{"formula": "Ga3N2As (100) surface", "sg": "Imm2", "case": "film thickness 6.9 Å", "xc": "GGA-PBEsol", "mean distance to the nearest neighbour [Å]": 1.984, "distance between the film's outermost nuclei [Å]": 6.417, "shortest distance between two atoms [Å]": 1.864}
{"formula": "Ga3PAsSb (11-20) surface", "sg": "P3m1", "case": "film thickness 6.1 Å", "xc": "GGA-PBEsol", "mean distance to the nearest neighbour [Å]": 2.431, "distance between the film's outermost nuclei [Å]": 4.947, "shortest distance between two atoms [Å]": 2.324}
{"formula": "W2Se3S", "sg": "Cm", "case": "sheet, 2 layers", "xc": "PBE+D3(BJ)", "mean distance to the nearest neighbour [Å]": 2.472, "height between the outermost atoms [Å]": 9.768, "mean spacing of the layers [Å]": 6.348}
{"formula": "CsCl-type ruthenium monosilicide (110) surface", "sg": "Pm-3m", "case": "film thickness 8.2 Å", "xc": "LDA", "mean distance to the nearest neighbour [Å]": 2.453, "distance between the film's outermost nuclei [Å]": 6.176, "shortest distance between two atoms [Å]": 2.406}
{"formula": "In2GaAsSb2", "sg": "Imm2", "case": "(010) surface, 11.4 Å film", "xc": "r²SCAN", "mean distance to the nearest neighbour [Å]": 2.778, "distance between the film's outermost nuclei [Å]": 9.166, "shortest distance between two atoms [Å]": 2.632}
{"formula": "Ti3GaAl2", "sg": "P2/m", "case": "(001) surface, 6.9 Å film", "xc": "GGA-PBE", "mean distance to the nearest neighbour [Å]": 2.771, "distance between the film's outermost nuclei [Å]": 4.847, "shortest distance between two atoms [Å]": 2.742}
{"formula": "Ru3Sb", "sg": "Pm-3m", "case": "(111) surface, 4.5 Å film", "xc": "GGA-PBEsol", "mean distance to the nearest neighbour [Å]": 2.600, "distance between the film's outermost nuclei [Å]": 2.767, "shortest distance between two atoms [Å]": 2.536}
{"formula": "Heusler TiFe2Sn (110) surface", "sg": "Fm-3m", "case": "film thickness 4.2 Å", "xc": "GGA-PBEsol", "remark": "doubtful", "mean distance to the nearest neighbour [Å]": 2.303, "distance between the film's outermost nuclei [Å]": 2.858, "shortest distance between two atoms [Å]": 2.206}
{"formula": "CoNiSi2 (010) surface", "sg": "Pmc21", "case": "film thickness 11.7 Å", "xc": "GGA-PBE", "mean distance to the nearest neighbour [Å]": 2.257, "distance between the film's outermost nuclei [Å]": 10.67, "shortest distance between two atoms [Å]": 2.212}
{"formula": "RbBiO2 (001) surface", "sg": "C2/c", "case": "film thickness 10.1 Å", "xc": "GGA-PBE", "mean distance to the nearest neighbour [Å]": 2.275, "distance between the film's outermost nuclei [Å]": 7.927, "shortest distance between two atoms [Å]": 2.014}
{"formula": "cubic strontium fluoride (111) surface", "sg": "Fm-3m", "case": "film thickness 6.6 Å", "xc": "GGA-PBEsol", "mean distance to the nearest neighbour [Å]": 2.466, "distance between the film's outermost nuclei [Å]": 4.927, "shortest distance between two atoms [Å]": 2.454}
{"formula": "CuSnO2", "sg": "P4mm", "case": "2D sheet, 5-layer", "xc": "PBE+D3(BJ)", "mean distance to the nearest neighbour [Å]": 2.035, "height between the outermost atoms [Å]": 17.66, "mean spacing of the layers [Å]": 4.037}